Calculated properties

unsaturated bond on a Ge atom bonded to three other Ge atoms, close to the interface of SiO2 on Ge(001), 1.1 Å into the Ge from interface 2, total charge +1, reaction: Ge-H → bare Ge + H in a nearby bond / r2SCAN + harmonic transition-state theory (remark: one path at one site in one model; the products have a lower arrangement; a carrier stays in the bands, so the reacting atoms have another charge; only H's modes are counted; no tunnelling; not checked against measurements) / reverse H/D kinetic isotope effect at 125 °C 1.7 / reverse H/D kinetic isotope effect at 400 °C 1.5